Relaxed structures from a DFT study of an α-In2Se3-type monolayer of AlGaS2Se (S-Al-Se-Ga-S from the bottom)

They can include metastable forms, forms that only their symmetry keeps from distorting, and reference structures, such as a clean host or a free molecule. Many lattices were held, and may come from another functional.

A free-standing sheet (1 Al, 1 Ga, 2 S and 1 Se atoms), relaxed in r2SCAN+rVV10 with the lattice free:
5
Lattice="3.1481 -1.8175 0 3.1481 1.8175 0 0 0 21" pbc="T T F"
S 0 0 7.474
Al 2.099 0 8.457
Se 2.099 0 10.749
Ga 4.197 0 12.414
S 0 0 13.527

A free-standing sheet (1 Al, 1 Ga, 2 S and 1 Se atoms), relaxed in r2SCAN+rVV10:
5
Lattice="3.1481 -1.8175 0 3.1481 1.8175 0 0 0 21" pbc="T T F"
S 5.037 0 7.66
Al 0.839 0 8.706
Se 2.938 0 10.467
Ga 5.037 0 12.288
S 0.839 0 13.379

A free-standing sheet (1 Al, 1 Ga, 2 S and 1 Se atoms), relaxed in r2SCAN+rVV10:
5
Lattice="3.1481 -1.8175 0 3.1481 1.8175 0 0 0 21" pbc="T T F"
S 3.205 -1.765 7.479
Al 2.155 0.052 8.463
Se 2.091 -0.009 10.753
Ga 4.143 -0.05 12.42
S 3.096 1.772 13.533

A free-standing sheet (1 Al, 1 Ga, 2 S and 1 Se atoms), relaxed in r2SCAN+rVV10:
5
Lattice="3.1481 -1.8175 0 3.1481 1.8175 0 0 0 21" pbc="T T F"
S 4.617 0.728 7.5
Al 3.567 -1.09 8.575
Se 2.518 0.727 10.17
Ga 2.519 0.726 12.486
S 4.618 0.726 13.513

A free-standing sheet (1 Al, 1 Ga, 2 S and 1 Se atoms), relaxed in r2SCAN+rVV10:
5
Lattice="3.1481 -1.8175 0 3.1481 1.8175 0 0 0 21" pbc="T T F"
S 5.077 0 7.625
Al 0.883 0 8.659
Se 2.552 0 10.472
Ga 5.225 0 12.322
S 0.954 0 13.422

A free-standing sheet (1 Al, 1 Ga, 2 S and 1 Se atoms), relaxed in r2SCAN+rVV10:
5
Lattice="3.1481 -1.8175 0 3.1481 1.8175 0 0 0 21" pbc="T T F"
S 2.518 0 7.477
Al 4.617 0 8.457
Se 4.617 0 10.746
Ga 2.518 0 12.414
S 0.42 0 13.524

A free-standing sheet (1 Al, 1 Ga, 2 S and 1 Se atoms), relaxed in r2SCAN+rVV10 with the lattice free:
5
Lattice="3.0831 -1.78 0 3.0831 1.78 0 0 0 21" pbc="T T F"
S 4.933 0 7.623
Al 0.822 0 8.7
Se 2.878 0 10.467
Ga 4.933 0 12.294
S 0.822 0 13.416

A free-standing sheet (1 Al, 1 Ga, 2 S and 1 Se atoms), relaxed in r2SCAN+rVV10 with the lattice free:
5
Lattice="3.1353 -1.7714 0 3.1353 1.7714 0 0 0 21" pbc="T T F"
S 5.012 0 7.606
Al 0.825 0 8.67
Se 2.559 0 10.458
Ga 5.247 0 12.326
S 0.988 0 13.44

A free-standing sheet (1 Al, 1 Ga, 2 S and 1 Se atoms), relaxed in r2SCAN+rVV10 with the lattice free:
5
Lattice="3.1495 -1.8184 0 3.1495 1.8184 0 0 0 21" pbc="T T F"
S 2.52 0 7.478
Al 4.619 0 8.457
Se 4.619 0 10.746
Ga 2.52 0 12.414
S 0.42 0 13.523

A free-standing sheet (1 Al, 1 Ga, 2 S and 1 Se atoms), relaxed in r2SCAN+rVV10 with the lattice free:
5
Lattice="3.1331 -1.8089 0 3.1331 1.8089 0 0 0 21" pbc="T T F"
S 4.595 0.724 7.519
Al 3.551 -1.085 8.601
Se 2.507 0.724 10.199
Ga 2.507 0.724 12.514
S 4.595 0.724 13.549

A free-standing sheet (1 Al, 1 Ga, 2 S and 1 Se atoms), relaxed in r2SCAN+rVV10 while held at one point of the path of reversal:
5
Lattice="3.1481 -1.8175 0 3.1481 1.8175 0 0 0 21" pbc="T T F"
S 5.037 0 7.655
Al 0.839 0 8.698
Se 2.938 0 10.494
Ga 5.037 0 12.28
S 0.839 0 13.374

A free-standing sheet (1 Al, 1 Ga, 2 S and 1 Se atoms), relaxed in r2SCAN+rVV10 while held at one point of the path of reversal:
5
Lattice="3.1481 -1.8175 0 3.1481 1.8175 0 0 0 21" pbc="T T F"
S 5.152 0.007 7.596
Al 0.983 -0.054 8.654
Se 2.769 0.384 10.451
Ga 4.979 -0.175 12.343
S 0.808 -0.163 13.416

A free-standing sheet (1 Al, 1 Ga, 2 S and 1 Se atoms), relaxed in r2SCAN with the lattice free:
5
Lattice="3.1592 -1.824 0 3.1592 1.824 0 0 0 21" pbc="T T F"
S 0 0 7.519
Al 2.106 0 8.496
Se 2.106 0 10.79
Ga 4.212 0 12.457
S 0 0 13.566

A free-standing sheet (1 Al, 1 Ga, 2 S and 1 Se atoms), relaxed in r2SCAN:
5
Lattice="3.1592 -1.824 0 3.1592 1.824 0 0 0 21" pbc="T T F"
S 5.055 0 7.662
Al 0.842 0 8.703
Se 2.949 0 10.465
Ga 5.055 0 12.291
S 0.842 0 13.378

A free-standing sheet (1 Al, 1 Ga, 2 S and 1 Se atoms), relaxed in r2SCAN:
5
Lattice="3.1592 -1.824 0 3.1592 1.824 0 0 0 21" pbc="T T F"
S 3.217 -1.772 7.483
Al 2.163 0.052 8.46
Se 2.1 -0.007 10.752
Ga 4.156 -0.051 12.422
S 3.107 1.778 13.53

A free-standing sheet (1 Al, 1 Ga, 2 S and 1 Se atoms), relaxed in r2SCAN:
5
Lattice="3.1592 -1.824 0 3.1592 1.824 0 0 0 21" pbc="T T F"
S 4.633 0.73 7.503
Al 3.579 -1.094 8.573
Se 2.528 0.729 10.168
Ga 2.528 0.729 12.488
S 4.634 0.729 13.51

A free-standing sheet (1 Al, 1 Ga, 2 S and 1 Se atoms), relaxed in r2SCAN:
5
Lattice="3.1592 -1.824 0 3.1592 1.824 0 0 0 21" pbc="T T F"
S 5.106 0 7.625
Al 0.898 0 8.651
Se 2.549 0 10.474
Ga 5.24 0 12.326
S 0.95 0 13.424

A free-standing sheet (1 Al, 1 Ga, 2 S and 1 Se atoms), relaxed in r2SCAN:
5
Lattice="3.1592 -1.824 0 3.1592 1.824 0 0 0 21" pbc="T T F"
S 2.527 0 7.481
Al 4.633 0 8.454
Se 4.633 0 10.745
Ga 2.527 0 12.415
S 0.421 0 13.521

A free-standing sheet (1 Al, 1 Ga, 2 S and 1 Se atoms), relaxed in r2SCAN with the lattice free:
5
Lattice="3.0922 -1.7853 0 3.0922 1.7853 0 0 0 21" pbc="T T F"
S 4.948 0 7.624
Al 0.825 0 8.697
Se 2.886 0 10.466
Ga 4.948 0 12.298
S 0.825 0 13.415

A free-standing sheet (1 Al, 1 Ga, 2 S and 1 Se atoms), relaxed in r2SCAN with the lattice free:
5
Lattice="3.1464 -1.7771 0 3.1464 1.7771 0 0 0 21" pbc="T T F"
S 5.038 0 7.606
Al 0.837 0 8.664
Se 2.558 0 10.459
Ga 5.263 0 12.331
S 0.987 0 13.441

A free-standing sheet (1 Al, 1 Ga, 2 S and 1 Se atoms), relaxed in r2SCAN with the lattice free:
5
Lattice="3.1606 -1.8247 0 3.1606 1.8247 0 0 0 21" pbc="T T F"
S 2.528 0 7.481
Al 4.635 0 8.454
Se 4.635 0 10.745
Ga 2.528 0 12.415
S 0.421 0 13.52

A free-standing sheet (1 Al, 1 Ga, 2 S and 1 Se atoms), relaxed in r2SCAN with the lattice free:
5
Lattice="3.1439 -1.8151 0 3.1439 1.8151 0 0 0 21" pbc="T T F"
S 4.611 0.726 7.523
Al 3.563 -1.089 8.6
Se 2.515 0.726 10.198
Ga 2.515 0.726 12.517
S 4.611 0.726 13.547

A free-standing sheet (1 Al, 1 Ga, 2 S and 1 Se atoms), relaxed in r2SCAN while held at one point of the path of reversal:
5
Lattice="3.1592 -1.824 0 3.1592 1.824 0 0 0 21" pbc="T T F"
S 5.055 0 7.656
Al 0.842 0 8.694
Se 2.949 0 10.494
Ga 5.055 0 12.283
S 0.842 0 13.372

A free-standing sheet (1 Al, 1 Ga, 2 S and 1 Se atoms), relaxed in r2SCAN while held at one point of the path of reversal:
5
Lattice="3.1592 -1.824 0 3.1592 1.824 0 0 0 21" pbc="T T F"
S 5.186 0.022 7.591
Al 0.998 -0.045 8.645
Se 2.749 0.391 10.448
Ga 5 -0.189 12.354
S 0.81 -0.18 13.42

A free-standing sheet (1 Al, 1 Ga, 2 S and 1 Se atoms), relaxed in r2SCAN while held at one point of the path of reversal:
5
Lattice="3.1592 -1.824 0 3.1592 1.824 0 0 0 21" pbc="T T F"
S 2.398 -1.245 7.439
Al 1.332 0.597 8.432
Se 2.322 0.18 10.483
Ga 4.87 -0.662 12.527
S 3.821 1.13 13.572

A free-standing sheet (1 Al, 1 Ga, 2 S and 1 Se atoms), relaxed in PBEsol with the lattice free:
5
Lattice="3.1397 -1.8127 0 3.1397 1.8127 0 0 0 21" pbc="T T F"
S 0 0 7.492
Al 2.093 0 8.5
Se 2.093 0 10.806
Ga 4.186 0 12.453
S 0 0 13.576

A free-standing sheet (1 Al, 1 Ga, 2 S and 1 Se atoms), relaxed in PBEsol:
5
Lattice="3.1397 -1.8127 0 3.1397 1.8127 0 0 0 21" pbc="T T F"
S 5.023 0 7.657
Al 0.837 0 8.721
Se 2.93 0 10.465
Ga 5.023 0 12.278
S 0.837 0 13.379

A free-standing sheet (1 Al, 1 Ga, 2 S and 1 Se atoms), relaxed in PBEsol:
5
Lattice="3.1397 -1.8127 0 3.1397 1.8127 0 0 0 21" pbc="T T F"
S 3.139 -1.799 7.464
Al 2.092 0.014 8.472
Se 2.093 -0.003 10.778
Ga 4.187 -0.012 12.425
S 3.14 1.801 13.548

A free-standing sheet (1 Al, 1 Ga, 2 S and 1 Se atoms), relaxed in PBEsol:
5
Lattice="3.1397 -1.8127 0 3.1397 1.8127 0 0 0 21" pbc="T T F"
S 4.605 0.725 7.489
Al 3.558 -1.089 8.581
Se 2.511 0.724 10.157
Ga 2.512 0.726 12.483
S 4.605 0.726 13.523

A free-standing sheet (1 Al, 1 Ga, 2 S and 1 Se atoms), relaxed in PBEsol:
5
Lattice="3.1397 -1.8127 0 3.1397 1.8127 0 0 0 21" pbc="T T F"
S 5.024 0 7.632
Al 0.837 0 8.687
Se 2.588 0 10.461
Ga 5.227 0 12.307
S 0.975 0 13.413

A free-standing sheet (1 Al, 1 Ga, 2 S and 1 Se atoms), relaxed in PBEsol:
5
Lattice="3.1397 -1.8127 0 3.1397 1.8127 0 0 0 21" pbc="T T F"
S 2.512 0 7.463
Al 4.605 0 8.466
Se 4.605 0 10.769
Ga 2.512 0 12.42
S 0.419 0 13.539

A free-standing sheet (1 Al, 1 Ga, 2 S and 1 Se atoms), relaxed in PBEsol with the lattice free:
5
Lattice="3.0759 -1.7759 0 3.0759 1.7759 0 0 0 21" pbc="T T F"
S 4.921 0 7.618
Al 0.82 0 8.712
Se 2.871 0 10.467
Ga 4.921 0 12.286
S 0.82 0 13.417

A free-standing sheet (1 Al, 1 Ga, 2 S and 1 Se atoms), relaxed in PBEsol with the lattice free:
5
Lattice="3.1267 -1.7651 0 3.1267 1.7651 0 0 0 21" pbc="T T F"
S 4.976 0 7.605
Al 0.795 0 8.689
Se 2.582 0 10.452
Ga 5.239 0 12.316
S 0.998 0 13.438

A free-standing sheet (1 Al, 1 Ga, 2 S and 1 Se atoms), relaxed in PBEsol with the lattice free:
5
Lattice="3.1422 -1.8141 0 3.1422 1.8141 0 0 0 21" pbc="T T F"
S 2.514 0 7.465
Al 4.609 0 8.466
Se 4.609 0 10.769
Ga 2.514 0 12.42
S 0.419 0 13.537

A free-standing sheet (1 Al, 1 Ga, 2 S and 1 Se atoms), relaxed in PBEsol with the lattice free:
5
Lattice="3.1274 -1.8056 0 3.1274 1.8056 0 0 0 21" pbc="T T F"
S 4.587 0.722 7.504
Al 3.544 -1.083 8.601
Se 2.502 0.722 10.181
Ga 2.502 0.722 12.505
S 4.587 0.722 13.552

A free-standing sheet (1 Al, 1 Ga, 2 S and 1 Se atoms), relaxed in PBEsol while held at one point of the path of reversal:
5
Lattice="3.1397 -1.8127 0 3.1397 1.8127 0 0 0 21" pbc="T T F"
S 5.023 0 7.65
Al 0.837 0 8.712
Se 2.93 0 10.496
Ga 5.023 0 12.27
S 0.837 0 13.372

A free-standing sheet (1 Al, 1 Ga, 2 S and 1 Se atoms), relaxed in PBEsol while held at one point of the path of reversal:
5
Lattice="3.1397 -1.8127 0 3.1397 1.8127 0 0 0 21" pbc="T T F"
S 5.095 -0.033 7.62
Al 0.911 -0.079 8.683
Se 2.637 0.189 10.476
Ga 5.118 -0.027 12.313
S 0.89 -0.049 13.408

A free-standing sheet (1 Al, 1 Ga, 2 S and 1 Se atoms), relaxed in PBEsol while held at one point of the path of reversal:
5
Lattice="3.1397 -1.8127 0 3.1397 1.8127 0 0 0 21" pbc="T T F"
S 4.532 -0.685 7.489
Al 3.48 1.129 8.581
Se 2.476 -0.702 10.159
Ga 2.606 -0.777 12.481
S 4.698 -0.777 13.521

A free-standing sheet (1 Al, 1 Ga, 2 S and 1 Se atoms), relaxed in PBEsol while held at one point of the path of reversal:
5
Lattice="3.1397 -1.8127 0 3.1397 1.8127 0 0 0 21" pbc="T T F"
S 5.105 -0.015 7.609
Al 0.952 -0.055 8.679
Se 2.852 0.354 10.454
Ga 4.946 -0.151 12.312
S 0.796 -0.132 13.403

A free-standing sheet (1 Al, 1 Ga, 2 S and 1 Se atoms), relaxed in PBEsol while held at one point of the path of reversal:
5
Lattice="3.1397 -1.8127 0 3.1397 1.8127 0 0 0 21" pbc="T T F"
S 5.046 0.048 7.606
Al 0.808 0.057 8.679
Se 3.312 0.084 10.431
Ga 4.841 -0.11 12.338
S 0.645 -0.078 13.419

A free-standing sheet (1 Al, 1 Ga, 2 S and 1 Se atoms), relaxed in LDA with the lattice free:
5
Lattice="3.1152 -1.7986 0 3.1152 1.7986 0 0 0 21" pbc="T T F"
S 0 0 7.51
Al 2.077 0 8.513
Se 2.077 0 10.806
Ga 4.154 0 12.441
S 0 0 13.557

A free-standing sheet (1 Al, 1 Ga, 2 S and 1 Se atoms), relaxed in LDA:
5
Lattice="3.1152 -1.7986 0 3.1152 1.7986 0 0 0 21" pbc="T T F"
S 4.984 0 7.675
Al 0.831 0 8.733
Se 2.908 0 10.468
Ga 4.984 0 12.265
S 0.831 0 13.359

A free-standing sheet (1 Al, 1 Ga, 2 S and 1 Se atoms), relaxed in LDA:
5
Lattice="3.1152 -1.7986 0 3.1152 1.7986 0 0 0 21" pbc="T T F"
S 3.115 -1.784 7.483
Al 2.076 0.015 8.486
Se 2.077 -0.003 10.779
Ga 4.154 -0.014 12.413
S 3.116 1.786 13.529

A free-standing sheet (1 Al, 1 Ga, 2 S and 1 Se atoms), relaxed in LDA:
5
Lattice="3.1152 -1.7986 0 3.1152 1.7986 0 0 0 21" pbc="T T F"
S 4.569 0.719 7.509
Al 3.53 -1.08 8.596
Se 2.492 0.718 10.163
Ga 2.493 0.721 12.473
S 4.57 0.721 13.503

A free-standing sheet (1 Al, 1 Ga, 2 S and 1 Se atoms), relaxed in LDA:
5
Lattice="3.1152 -1.7986 0 3.1152 1.7986 0 0 0 21" pbc="T T F"
S 4.984 0 7.651
Al 0.83 0 8.701
Se 2.572 0 10.463
Ga 5.185 0 12.294
S 0.967 0 13.392

A free-standing sheet (1 Al, 1 Ga, 2 S and 1 Se atoms), relaxed in LDA:
5
Lattice="3.1152 -1.7986 0 3.1152 1.7986 0 0 0 21" pbc="T T F"
S 2.492 0 7.482
Al 4.569 0 8.48
Se 4.569 0 10.77
Ga 2.492 0 12.408
S 0.415 0 13.52

A free-standing sheet (1 Al, 1 Ga, 2 S and 1 Se atoms), relaxed in LDA with the lattice free:
5
Lattice="3.0541 -1.7633 0 3.0541 1.7633 0 0 0 21" pbc="T T F"
S 4.887 0 7.636
Al 0.814 0 8.725
Se 2.851 0 10.47
Ga 4.887 0 12.273
S 0.814 0 13.396

A free-standing sheet (1 Al, 1 Ga, 2 S and 1 Se atoms), relaxed in LDA with the lattice free:
5
Lattice="3.1045 -1.7525 0 3.1045 1.7525 0 0 0 21" pbc="T T F"
S 4.94 0 7.624
Al 0.789 0 8.703
Se 2.566 0 10.454
Ga 5.201 0 12.303
S 0.991 0 13.416

A free-standing sheet (1 Al, 1 Ga, 2 S and 1 Se atoms), relaxed in LDA with the lattice free:
5
Lattice="3.1179 -1.8001 0 3.1179 1.8001 0 0 0 21" pbc="T T F"
S 2.494 0 7.484
Al 4.573 0 8.48
Se 4.573 0 10.77
Ga 2.494 0 12.407
S 0.416 0 13.518

A free-standing sheet (1 Al, 1 Ga, 2 S and 1 Se atoms), relaxed in LDA with the lattice free:
5
Lattice="3.1032 -1.7917 0 3.1032 1.7917 0 0 0 21" pbc="T T F"
S 4.551 0.717 7.521
Al 3.517 -1.075 8.613
Se 2.483 0.717 10.184
Ga 2.483 0.717 12.493
S 4.551 0.717 13.53

A free-standing sheet (1 Al, 1 Ga, 2 S and 1 Se atoms), relaxed in LDA while held at one point of the path of reversal:
5
Lattice="3.1152 -1.7986 0 3.1152 1.7986 0 0 0 21" pbc="T T F"
S 4.984 0 7.668
Al 0.831 0 8.725
Se 2.908 0 10.496
Ga 4.984 0 12.258
S 0.831 0 13.353

A free-standing sheet (1 Al, 1 Ga, 2 S and 1 Se atoms), relaxed in LDA while held at one point of the path of reversal:
5
Lattice="3.1152 -1.7986 0 3.1152 1.7986 0 0 0 21" pbc="T T F"
S 5.053 -0.036 7.639
Al 0.902 -0.079 8.696
Se 2.62 0.183 10.478
Ga 5.079 -0.024 12.299
S 0.885 -0.045 13.387

A free-standing sheet (1 Al, 1 Ga, 2 S and 1 Se atoms), relaxed in LDA while held at one point of the path of reversal:
5
Lattice="3.1152 -1.7986 0 3.1152 1.7986 0 0 0 21" pbc="T T F"
S 4.496 -0.68 7.509
Al 3.453 1.12 8.596
Se 2.456 -0.697 10.165
Ga 2.586 -0.771 12.471
S 4.661 -0.771 13.502

A free-standing sheet (1 Al, 1 Ga, 2 S and 1 Se atoms), relaxed in LDA while held at one point of the path of reversal:
5
Lattice="3.1152 -1.7986 0 3.1152 1.7986 0 0 0 21" pbc="T T F"
S 5.062 -0.018 7.63
Al 0.94 -0.055 8.693
Se 2.845 0.348 10.458
Ga 4.904 -0.148 12.298
S 0.788 -0.127 13.382

A free-standing sheet (1 Al, 1 Ga, 2 S and 1 Se atoms), relaxed in LDA while held at one point of the path of reversal:
5
Lattice="3.1152 -1.7986 0 3.1152 1.7986 0 0 0 21" pbc="T T F"
S 5.005 0.045 7.626
Al 0.802 0.053 8.693
Se 3.279 0.083 10.435
Ga 4.807 -0.106 12.324
S 0.645 -0.075 13.397

A free-standing sheet (2 Al, 2 Ga, 4 S and 2 Se atoms), loosely relaxed in r2SCAN+rVV10:
10
Lattice="3.1481 -1.8175 0 6.2961 3.6351 0 0 0 21" pbc="T T F"
S 4.188 0.634 7.493
S 7.336 2.452 7.493
Al 3.139 -1.183 8.566
Al 6.287 0.635 8.566
Se 2.09 0.633 10.163
Se 5.238 2.45 10.163
Ga 2.1 0.63 12.478
Ga 5.248 2.447 12.478
S 3.148 -1.187 13.503
S 6.296 0.63 13.503

A free-standing sheet (1 Al, 1 Ga, 2 S and 1 Se atoms), loosely relaxed in r2SCAN+rVV10:
5
Lattice="3.1481 -1.8175 0 3.1481 1.8175 0 0 0 21" pbc="T T F"
S 1.626 -0.725 7.499
Al 3.724 -0.724 8.572
Se 2.677 1.089 10.169
Ga 2.688 1.086 12.486
S 3.737 -0.732 13.511
